First-principles data

MACE-MPA-0 (machine-learned potential) predicts that hexagonal Mo₃Rh₂Co (P6̄m2, No. 187) has a formation energy from the elements of 0.01 eV per atom. DFT-PBEsol gives cubic MgAuAgIn (F4̄3m, No. 216) a formation energy from the elements of -0.31 eV per atom. DFT-PBEsol gives monoclinic ordered Ga₀.₆Al₀.₄Bi (C2, No. 5) a formation energy from the elements of 0.08 eV per atom. DFT (LDA) gives cubic TaCoCuAl (F4̄3m, No. 216) a formation energy from the elements of -0.34 eV per atom. DFT-PBEsol predicts that α-ThSi2-type lanthanum disilicide has a formation energy from the elements of -0.73 eV per atom. Measurements on LaSi2 (I41/amd) find a formation enthalpy of -44.4 kcal/mol, or -0.642 eV/atom (298 K). DFT-r2SCAN predicts that tetragonal CaAuPtGe₂ (I4̄m2, No. 119) has a formation energy from the elements of -0.59 eV per atom. DFT-r2SCAN gives tetragonal BaAg₂Se₂ (I4/mmm, No. 139) a formation energy from the elements of -1.03 eV per atom. DFT (LDA) predicts that tetragonal V₂Pt₃ (I4/mmm, No. 139) has a formation energy from the elements of -0.56 eV per atom.